Calculated properties

formula	symmetry	method	remark	Li₂SnO₃–Li₂SnS₃ mixing energy (Cmc21 endmembers as reference) [meV/atom]
monoclinic Li₄Sn₂SO₅	Cm	DFT (LDA)	doubtful: it includes the strain energy of another functional's geometry	38.27